{"compound": "NaBTeO5", "space_group": "Pna2_1", "method": "DFT-HSE06", "theoretical minimum vertical gap between the valence and conduction bands [eV]": 4.42}
{"compound": "Sc2Zr5S13", "space_group": "P-1", "method": "r2SCAN+rVV10", "theoretical minimum vertical gap between the valence and conduction bands [eV]": 0.98}